DFT results

surface step Al(CH3CH(CH2)CH3)2(CH2CHCH2)* → Al(CH3CH(CH2)CH3)2* + CH2CHCH2*, Ni2Al3(10-11), Al termination by r2SCAN+rVV10//rev-vdW-DF2 (remark: the same calculation in rev-vdW-DF2 missed its lab check) -> intrinsic activation energy of the surface step, from the adsorbed reactant 0.16 eV, transition-state energy relative to the gas-phase reactant -2.39 eV
GeF3-OSiH3 + HF + H3O⁺ reaction (aqueous, Ge-O cleavage, SiGe oxide cluster model), associative route in 1 M pre-associated etchant with 3 extra explicit solvent waters by r2SCAN-D4/SMD//B3LYP-D4 (remark: this method missed its lab check; the vibrations don't confirm a saddle) -> overall free-energy barrier ΔG‡ (25 °C, largest climb from the reactants or any earlier minimum) 30.6 kJ mol⁻¹, log10 k (Eyring, per bond, k in s⁻¹, 25 °C, 1 M preassociated etchant) 7.4
clean rutile SnO2 (110) surface, ordered monolayer of the phosphonic acid C12H27O3P (R-PO(OH)2 → RPO3H* + H*, R = dodecyl, H* on a surface anion), molecular coverage 4.66 nm⁻², 2 per periodic cell by rev-vdW-DF2 (remark: this kind of calculation missed its lab check; sensitive to the slab's thickness; not every molecule is bonded to the surface) -> SAM thickness (uncoated surface's top atom to molecules' top atom, H atoms excluded) 14.7 Å
monoclinic ZrO2 (P2_1/c), Sr(Zr)-V(O) pair, charge +1, spin 1/2, on the O site with 3 Zr at a mean 2.09 Å, about C1 symmetry, nucleus: O with 3 Zr at 2.17 to 2.34 Å and 1 O at 2.24 Å, with the most spin by HSE (remark: this charge is never the stable one) -> ¹⁷O principal hyperfine coupling constant (smallest in magnitude) 69.8 MHz, intermediate-magnitude principal value of the ¹⁷O hyperfine tensor 70.2 MHz, principal component of A(¹⁷O) with the largest absolute value -269 MHz, core correction A1c to the ¹⁷O Fermi-contact hyperfine coupling 97.0 MHz
reaction ScCp3* → Sc(cyclo[CCHCHCHCH])Cp2* + H* on Al/Sc-terminated Al3Sc(111) precovered with 3.4 C2H5 per nm², in-plane cell area 2.03 nm² by harmonic transition-state theory on optB88-vdW//rev-vdW-DF2 (remark: the same calculation in rev-vdW-DF2 missed its lab check on clean surfaces' barriers; the layer rearranges into a higher form than its reference, and a lower one may exist; the surface itself rearranges; may be too fast, as any rise to the separated fragments isn't counted) -> 200 °C forward rate constant, log10(k/s⁻¹) 3.7, 300 °C forward rate constant, log10(k/s⁻¹) 5.3, 400 °C forward rate constant, log10(k/s⁻¹) 6.4
magnesium and tungsten co-doped HfO2, monoclinic P21/c polymorph, 6.25% and 6.25% of cation sites respectively, fully relaxed, single Hf28Mg2W2O64 SQS by GGA-PBEsol -> tr(ε^S)/3 (static, relative) 19.4, minimum principal static dielectric constant (clamped, constant strain) 15.8, intermediate principal static κ at fixed strain 20.3, greatest principal value of the static relative permittivity tensor at zero strain change 22.1
amorphous In-Ga-Zn oxide (In:Ga:Zn = 10:1:1), In atom (bonded to 5 O; 2.55 Å from the defect) (the higher in shift of 2 such) at interstitial H (charge +1; as a hydroxyl; nearest metals In at 2.5 Å, In at 2.6 Å, In at 2.6 Å, In at 2.7 Å and In at 3.2 Å) by r²SCAN (remark: not checked against measurements; a learned potential made the glass; without the cell's charged background, about 0.2 eV higher per unit of positive charge; with the core hole its sign may differ) -> initial-state ΔBE(In 1s) vs. the In mean in the defect-free film 0.48 eV, initial-state In 1s core-level shift (CLS) from the same atom's binding energy in the pristine structure 0.30 eV
C/Au(111) (single adatom) by RPBE (remark: not checked against measurements) -> adatom binding energy relative to the free atom (negative = bound) -4.135 eV
wurtzite AlN (P63mc), Ti on Al's site, charge -1, spin 1, about C3v symmetry, nucleus: N with 4 Al at 1.89 Å, 4.26 Å from the atom with the most spin, mean of 6 alike by HSE -> ¹⁴N A-tensor eigenvalue of smallest magnitude 0.31 MHz, ¹⁴N A-tensor eigenvalue of intermediate magnitude 0.36 MHz, largest-magnitude principal value of the ¹⁴N hyperfine tensor 0.56 MHz, part of the ¹⁴N hyperfine constant a_iso due to core-electron spin polarization -0.01 MHz
indium zinc oxide (amorphous, 5 In per 1 Zn), O atom (neighbours In at 2.10 Å (which has 6 O), In at 2.11 Å (5 O), In at 2.14 Å (6 O); 2.56 Å from the defect) at an O vacancy holding two H (charge 0; as two H on metals; the missing O was bonded to 3 In; nearest metals In at 2.0 Å, In at 2.3 Å, In at 2.5 Å, Zn at 2.9 Å and In at 3.4 Å) by HSE06 ΔSCF on r2SCAN geometries (remark: not checked against measurements; a learned potential made the glass) -> O 1s BE shift vs. mean O BE of the defect-free film -0.86 eV
β-Ga2O3, Al(Ga)-Be(Ga) pair, charge 0, spin 1/2, on the Ga site with 4 O at a mean 1.84 Å and the Ga site with 6 O at a mean 2.00 Å, about C1 symmetry, nucleus: O with 1 Be at 2.01 Å and 2 Ga at 2.08 Å, with the most spin by HSE -> p-projected spin magnetization within the atom's PAW sphere 0.725 electrons
α-Al2O3, La(Al)-La(Al) pair, charge +1, spin 1/2, about C1 symmetry, nucleus: O with 2 Al at 1.88 to 1.94 Å and 2 La at 2.20 to 2.41 Å, 2.16 Å from the atom with the most spin by r2SCAN on HSE06 geometries -> ¹⁷O NQCC -5.43 MHz, atomic spin population (Voronoi partitioning) 0.355 electrons
NH2/NH-terminated β-Si3N4(0001) with 6.0 NH2 nm⁻² and 6.0 NH nm⁻², C atom (in C4H15HfN4; bonded to 3 H and N; one of 4 alike) of the adsorbed product of the step N-Hf(NMe2)3* + N2H4 → N-Hf(NMe2)2(NHNH2)* + HNMe2 (earlier: Hf(NMe2)4 binds at N-H and loses NMe2 as HNMe2), adsorbed at an areal density of 0.67/nm² by r2SCAN ΔSCF on r2SCAN+rVV10 geometries (remark: not checked against measurements; the product may have lower forms) -> carbon 1s core-electron binding-energy shift relative to C bonded to 3 H and N in gaseous Hf(NMe2)4, averaged over 8 such atoms -1.69 eV, ΔBE_initial(C 1s) vs. C bonded to 3 H and N in gas-phase Hf(NMe2)4, 8-atom mean -0.78 eV, final-state (screening) contribution to the C 1s core-level shift relative to C bonded to 3 H and N in gaseous Hf(NMe2)4, a mean over 8 such atoms -0.91 eV
amorphous indium gallium zinc oxide with an atomic ratio of In:Ga:Zn = 3:1:1, O atom (bonded to 3 Ga at 1.85 to 1.99 Å), melt-quench model no. 7, without defects by r2SCAN with semicore states (remark: such values missed their lab check; a learned potential made the glass) -> NQCC C_Q for ¹⁷O 5.07 MHz
reaction Ru(acac)* → Ru(CH3C(O)CHC(CH2)O)* + H* on Al/Ru-terminated RuAl(110), acac: acetylacetonate by harmonic transition-state theory on RPBE//rev-vdW-DF2 -> 200 °C forward rate constant, log10(k/s⁻¹) 9.0, 300 °C forward rate constant, log10(k/s⁻¹) 9.6, 400 °C forward rate constant, log10(k/s⁻¹) 10.0, common logarithm of the rate constant of the back reaction in s⁻¹ per site, at 300 °C and unit coverages 6.8
aqueous cleavage of the Si-H bond of SiH-H on an edge of a ten-atom cage cut from silicon and capped with H, as on a (100) face (a cluster model of silicon) by water (helped by NH3), explicit solvation by 3 further H2O, 1 mol dm⁻³ etchant, by an associative mechanism by ωB97M-V/SMD//B3LYP-D4 (remark: this method missed its lab check) -> gas-phase electronic energy term in the Gibbs free energy barrier ΔG‡ at 25 °C 26.2 kJ mol⁻¹, solvation contribution to the Gibbs free energy of activation (implicit solvent, 25 °C) 17.9 kJ mol⁻¹, zero-point energy contribution to the Gibbs free energy of activation at 25 °C -4.4 kJ mol⁻¹, thermal enthalpy term in the activation free energy at 25 °C -0.1 kJ mol⁻¹, −TΔ‡S (25 °C) 56.1 kJ mol⁻¹